| crystal | space group | system | functional | remark | result |
|---|---|---|---|---|---|
| Ag₈Al₃ | C2/m | neutral Al vacancy (VAl) (next to 12 Ag), 33-atom cell, Al-rich growth conditions | LDA | doubtful: it includes the strain energy of another functional's geometry | formation energy E_f 1.43 eV |
| InGa₄N₅ | Imm2 | P replacing N (PN) (next to 2 Ga and 2 In), substituted fraction x = 1/15 | MACE-MPA-0 (machine-learned potential) | - | ΔE_sub 1.61 eV |